| Formula | Space group | System | Functional | Mean atomic volume [Å^3/atom] |
|---|---|---|---|---|
| trigonal InGa3P3Sb | No. 156 | at 2 GPa | PET-OMat-S (machine-learned potential) | 23.7 |
| cubic Mg3Cd | No. 225 | - | DFT (PBEsol) | 21.3 |
| rhombohedral Sc2Cu2C | No. 166 | - | DFT (PBEsol) | 14.9 |
| orthorhombic BaZnAgSnGe | No. 44 | - | DFT (PBEsol) | 23.5 |
| tetragonal Ta3Nb5Mo4 | No. 139 | - | BEEF-vdW | 17.3 |
| monoclinic ScInW2N6 | No. 6 | biaxially strained by -3% in the (100) plane | HSE06 hybrid DFT | 13.7 |
| trigonal Ru7Rh2 | No. 162 | - | r2SCAN meta-GGA | 13.6 |
| MgPbP2O8 | C2/m | - | r2SCAN meta-GGA | 11.9 |
| orthorhombic Ti3SnO8 | No. 21 | - | BEEF-vdW | 12.5 |
| Zr2PtAl3 | Cmmm | - | TM | 17.3 |
| monoclinic Y4HfZrZn6 | No. 12 | - | r²SCAN+SOC | 20.9 |
| orthorhombic InGaAlP3 | No. 20 | - | r2SCAN meta-GGA | 22.0 |